Simulation summary

With HSE06 with spin-orbit coupling where it matters, at 300 K, we obtain for sinoite (Si$_2$ON$_2$) an electron density-of-states effective mass (HSE06) of 0.47 m_e.
When NaAsS2 (P21/c) is measured, the density is 2.86 g/cm³ (monoclinic, directly measured density). Calculations on NaAsS2 (space group P21/c) with r2SCAN yield a crystal density of 2.85 g cm⁻³, an E$_{hull}$ (compound itself excluded from the hull) of -42 meV/atom and an energy of cohesion of 3.17 eV/atom.
Calculations on Ni$_{32}$B (space group Pm$\bar{3}$m) (non-spin-polarized) with r2SCAN yield a crystal density of 9.21 g cm⁻³, an energy of cohesion of 4.59 eV/atom and a total DOS at the Fermi energy of 2.979 per eV per atom.
With r2SCAN, we obtain for AuMgSr (space group Pnma) a heat of formation of -0.64 eV/atom.
With r2SCAN, we obtain for Ti3Mo3B4 (space group Amm2) a crystal density of 6.98 g cm⁻³, an E$_{hull}$ (compound itself excluded from the hull) of 17 meV/atom, an energy of cohesion of 6.26 eV/atom and a total DOS at the Fermi energy of 0.34 per eV per atom.
With r2SCAN, we obtain for Ru$_2$SiB$_2$ (space group I4/mmm) a bulk modulus B of 301 GPa.
Calculations on CaSrSi (space group Pnma) with HSE06 yield an IR intensity of the strongest mode (HSE06) of 468 km/mol per formula unit, a HSE06 total integrated infrared absorption intensity per unit volume of 21.75 km/mol per Å³, a HSE06 IR intensity ratio I$_{max}$/ΣI of 24 % and a maximum phonon frequency ω$_{max}$ at Γ (HSE06, no NAC) of 243 cm^-1.
With r2SCAN, we obtain for a (010)-oriented ZnCu$_2$GeTe$_3$S surface (space group Cm) (remark: on the ZnGeTeS side of (010), C next to Zn, H to Te) a r2SCAN energy of CH$_4$ fragments coadsorbed on neighboring sites of 1.55 eV.